Cd$_3$Mg$_2$SeTe$_4$ (space group R3m, No. 160), (10$\bar{1}$0) biaxial strain, ε = +1.6%; PET-MAD-S 1.6 (machine-learned potential); atomic volume: 33.8 Å³/atom
LiInK$_2$TeSe (space group I2$_1$2$_1$2$_1$, No. 24), constrained to the K$_2$NaLiTeSe lattice; r2SCAN meta-GGA; lowest optical phonon frequency at Γ (imaginary shown as negative): -103.5 cm-1